{"formula": "Mo2C", "sg": "Pbcn", "case": "B_i diffusion, at the highest saddle for diffusion along [001], B next to 6 Mo", "xc": "r2SCAN meta-GGA", "closest B-Mo contact [angstrom]": 1.93, "separation of the boron atom from the closest ideal B-neighboring molybdenum lattice site [angstrom]": 1.43, "B hop length [angstrom]": 3.02}